DFT results

Q: What does MACE-MPA-0 (machine-learned potential) give for ScFeCo2Sb2 (Pmn21, No. 31)?
A: The minimum optical phonon frequency ω_min at the Γ point (imaginary modes negative) is 71.22 cm-1.

Q: What does WC give for Ir2AuZn3 (P4/mmm, No. 123)?
A: The calculated E_gap is 0.00 eV.

Q: What does DFT-r2SCAN give for Zr2Ru3NiSi3 (Amm2, No. 38)?
A: The Debye temperature (elastic) is 409.9 K.

Task: estimate the HISS result for a N-for-O substitution (N(O)) (4-fold site) in pyroxene NaMnGe2O6 (8.33% N).
Answer: calculated width of the largest electronic gap close to EF 2.924 eV, calculated HOMO-LUMO energy gap ΔEHL 2.924 eV, total spin magnetic moment of the cell 7 μ_B and largest atomic spin magnetic moment 3.556 μ_B

Task: estimate the DFT-HSE06 result for a neutral Si vacancy (V(Si)) (site 2 of 2) in SnSi2Ge3 (P-4m2, No. 115) (24-atom cell).
Answer: calculated HOMO-LUMO energy gap ΔEHL 0.000 eV

Q: What does HISS give for a (110) slab of SrMg4 (I4/m, No. 87) (20.3 Å film) (remark: doubtful: it includes the strain energy of another functional's geometry)?
A: The surface energy per unit area is 0.67 J/m².

Task: estimate the PBE0@PBE result for a free-standing 2D crystal of Ga2SeS (R3m, No. 160) (2 layers).
Answer: calculated Eg^dir 3.357 eV

Q: What does SevenNet-0 (machine-learned potential) give for La10ZnAgPb6 (P-31m, No. 162)?
A: The volume per atom is 32.6 Å³ per atom.

Task: estimate the vdW-DF3-opt2 result for ScAl2B3N6 (P31m, No. 157).
Answer: volume per atom 8.9 Å³ per atom

Q: What does DFT-HSE06 give for a neutral Al vacancy (V(Al)) (11-fold site) in TiPtAl5 (P4/mmm, No. 123) (28-atom cell)?
A: The electronic density of states near the Fermi level (within about 0.4 eV) is 0.336 states/eV per atom.

Q: What does DFT (LDA) give for In substituting for Cd in Mg2Cd2ZnTe5 (I-4m2) (25% In) (remark: doubtful)?
A: The total spin magnetic moment of the cell is 0.000 μ_B and the largest atomic spin magnetic moment is 0.000 μ_B.

Q: What does PET-MAD-S 1.6 (machine-learned potential) give for ScPd2Ga (P63/mmc, No. 194)?
A: The formation enthalpy is -0.89 eV/atom.